Compound	Space group	System	lab value	Functional	BSE refractive index at 589 nm
silver aluminum sulfide	R-3m	biaxially strained by +2% in the (0001) plane	unstrained AgAlS2 (chalcopyrite, I-42d): refractive index = 2.3	HSE06+BSE	2.861
lithium thiogallate	I-42d	-	-	HSE06+BSE	2.400
AlB2N3	P3m1	-	-	HSE06+BSE	2.260
SrIn<sub>2</sub>SnO<sub>6</sub>	R3	-	-	HSE06+BSE	2.127
zinc-blende beryllium sulfide	-	biaxially strained by +1% in the (110) plane	-	G0W0+BSE	2.457
GaAsO4	I41/amd	-	-	HSE06+BSE	2.010
CuAgB<sub>2</sub>S<sub>4</sub>	I-4	-	-	HSE06+BSE	2.884
hexagonal yttrium oxide	P-3m1	[1-100] axis strained by +2.25%, remaining dimensions unchanged	unstrained Y2O3 (cubic, Ia-3): refractive index = 1.93 (at 589 nm)	HSE06+BSE	2.173
Mg<sub>2</sub>OS	Pmmn	biaxially strained by +0.8% in the (001) plane	-	HSE06+BSE	2.277
SrCaAl2Si2O8F2	C2	-2.25% biaxial strain in the (010) plane, other dimensions held	-	G0W0+BSE	1.706
LiHfNO	Pmmn	-	-	G0W0+BSE	2.417
ordered Sc<sub>0.5</sub>In<sub>0.25</sub>Al<sub>0.25</sub>N	Pm	biaxially strained by +1.5% in the (010) plane	-	G0W0+BSE	2.628
Sr<sub>2</sub>GaO<sub>3</sub>H	I4mm	-	-	HSE06+BSE	2.097
ordered Sc<sub>0.25</sub>Ga<sub>0.25</sub>Al<sub>0.5</sub>N	Cm	-3% axial strain in the [001] direction	-	HSE06+BSE	2.426
Cs<sub>2</sub>Mg<sub>2</sub>Si<sub>2</sub>O<sub>7</sub>	P-31m	-	-	G0W0+BSE	1.824
wurtsalt ZnZrN<sub>2</sub>	-	biaxially strained by +3% in the (0001) plane	-	HSE06+BSE	3.093
Ge<sub>2</sub>N<sub>2</sub>O	Cmc2<sub>1</sub>	+1.6% (001) biaxial strain, out-of-plane dimension fixed	Ge2N2O (phase not stated): refractive index = 1.8 (film, GeO2 layer nitrided by long ammonia anneal)	HSE06+BSE	2.029
SiGeN<sub>2</sub>O	P1	+1.5% (001) biaxial strain, out-of-plane dimension fixed	-	HSE06+BSE	2.011
barium aluminate	P6<sub>3</sub>22	[1-100]–[0001] shear strain: +1.8%	unstrained BaAl2O4 (P63): refractive index = 1.683 (at 589 nm)	HSE06+BSE	1.792
FrCdCl<sub>3</sub>	Pm-3m	-	-	HSE06+BSE	2.022
K<sub>3</sub>TeF	Pm-3m	-	-	HSE06+BSE	2.267
Na<sub>2</sub>SrS<sub>2</sub>	P-3m1	same cell size and shape as Na<sub>2</sub>BaS<sub>2</sub>	-	HSE06+BSE	2.327
ordered TlCd<sub>0.5</sub>Zn<sub>0.5</sub>F<sub>3</sub>	P4/mmm	at p = 2 GPa	-	HSE06+BSE	1.948
LaPbSbO<sub>6</sub>	P312	biaxially strained by +1% in the (11-20) plane	-	HSE06+BSE	2.101
sodium indate	R3m	-	-	HSE06+BSE	2.055
Bi<sub>2</sub>ScAlO<sub>6</sub>	R-3	-	-	HSE06+BSE	2.599
L-antimony(III) oxyfluoride	-	-	-	HSE06+BSE	2.214
pyrite-type SiN<sub>2</sub>	-	biaxially strained by +2.4% in the (001) plane	-	HSE06+BSE	2.378
monoclinic CaGe<sub>2</sub>O<sub>5</sub>	-	-	-	HSE06+BSE	1.953
ScInAlN<sub>3</sub>	P3m1	at p = 8 GPa	-	HSE06+BSE	2.757
SrMg2PAs	P3m1	-	-	G0W0+BSE	3.102
ordered Ga<sub>0.5</sub>Al<sub>0.5</sub>N	P4/mmm	+2% (100) biaxial strain, out-of-plane dimension fixed	-	HSE06+BSE	2.597